Computed values

AgSnSe₂ (silver tin diselenide) in R3̄m, Ti-on-Sn substitution, 25% Ti-doped by PW91 → density of states N(E) averaged over approximately EF ± 0.4 eV 0.304 states/eV per atom
rock-salt InN in Fm-3m by PBEsol+SOC → density of states N(E) averaged over approximately EF ± 0.4 eV 0.046 states/eV per atom
Mg₅Cd in C2/m, neutral Cd self-interstitial, 36 atoms/cell by LAK → density of states N(E) averaged over approximately EF ± 0.4 eV 0.323 states/eV per atom
Nb2W3C2N3 in P-6m2, O substituting for C, 1 in 8 by r2SCAN+rVV10 → density of states N(E) averaged over approximately EF ± 0.4 eV 0.275 states/eV per atom
InAl₂N₂P in P3m1, Ge-on-N substitution (next to 1 Al), 1 out of 8 by LDA → density of states N(E) averaged over approximately EF ± 0.4 eV 0.162 states/eV per atom
NiTi₂ in Fm3̄m, neutral Ti vacancy, 24 atoms/cell by revTPSS → density of states N(E) averaged over approximately EF ± 0.4 eV 1.507 states/eV per atom
InSbSe3, neutral Se-on-Sb antisite in a sheet, 20-atom cell by PBEsol (remark: doubtful) → density of states N(E) averaged over approximately EF ± 0.4 eV 0.180 states/eV per atom
Nb₂CN in P3̄m1, neutral N vacancy, +2% biaxial strain in the (0001) plane, 36-atom supercell by PBEsol → density of states N(E) averaged over approximately EF ± 0.4 eV 0.428 states/eV per atom
Pt (platinum) in Fm3̄m, neutral H interstitial defect, 27 atoms/cell by PBEsol (remark: doubtful: the result may have an error that comes from the set-up or the analysis) → density of states N(E) averaged over approximately EF ± 0.4 eV 1.414 states/eV per atom
FeB-type TiSi in Pnma by PBEsol → density of states N(E) averaged over approximately EF ± 0.4 eV 0.402 states/eV per atom
Sn₂Si₃C₄Ge in P3m1 by LDA → density of states N(E) averaged over approximately EF ± 0.4 eV 0.105 states/eV per atom
Ge3C2 in Cm by LDA → density of states N(E) averaged over approximately EF ± 0.4 eV 0.106 states/eV per atom
MoRe₃S₄Te₄ in R3m, neutral Te vacancy (next to 3 Re), 24 atoms/cell by PBEsol (remark: doubtful) → density of states N(E) averaged over approximately EF ± 0.4 eV 0.332 states/eV per atom
HfZrTi₆N₈ in Amm2 by revPBE → density of states N(E) averaged over approximately EF ± 0.4 eV 0.422 states/eV per atom, energy relative to the composition-weighted average of ZrTi₃N₄ and HfTi₃N₄ in their Cmmm forms -0.373 meV per atom
MgCd in P3m1, In-on-Cd substitution (site 2 of 3), biaxial ε∥ = +1.5% on (0001), 8.33% In by PBE → density of states N(E) averaged over approximately EF ± 0.4 eV 0.376 states/eV per atom
SnPbSi4C5Ge in Pm by PBE (remark: doubtful) → density of states N(E) averaged over approximately EF ± 0.4 eV 0.131 states/eV per atom
PtSi4 in P4/nbm, neutral Si-on-Pt antisite, 40-atom cell by PBEsol → density of states N(E) averaged over approximately EF ± 0.4 eV 0.360 states/eV per atom
Ta₂NbN₃ in P6̄ by PBE → density of states N(E) averaged over approximately EF ± 0.4 eV 0.119 states/eV per atom
Zr₂Ni in I4/mcm, ε_biaxial = +1.2%, strain plane (001) by rSCAN → density of states N(E) averaged over approximately EF ± 0.4 eV 1.046 states/eV per atom
BaMn₂As₂ (barium manganese arsenide) in I4/mmm, Si-on-As substitution, 1 out of 10 by PBE (remark: not the ground state) → density of states N(E) averaged over approximately EF ± 0.4 eV 0.719 states/eV per atom, spin polarisation near the Fermi level -20.77 %, net spin magnetic moment per cell 19.77 μ_B, largest local magnetic moment (spin contribution) 2.134 μ_B
NbMoS₄ in P6̄m2, Re-on-Mo substitution, +3% biaxial strain in the (0001) plane, 1/4 doping by SCAN → density of states N(E) averaged over approximately EF ± 0.4 eV 0.440 states/eV per atom
In2GaTe3 in P-3m1, Si substituting for Ga, 1 in 4 by WC → density of states N(E) averaged over approximately EF ± 0.4 eV 0.452 states/eV per atom
TaV₄Mo in F4̄3m, neutral B interstitial defect, 24 atoms/cell by r²SCAN → density of states N(E) averaged over approximately EF ± 0.4 eV 0.634 states/eV per atom
Nb₂Ti₂C₃N in I4/mmm by r²SCAN → density of states N(E) averaged over approximately EF ± 0.4 eV 0.305 states/eV per atom, energy relative to the composition-weighted average of NbTiN₂ and NbTiC₂ in their P4/mmm forms -37.69 meV per atom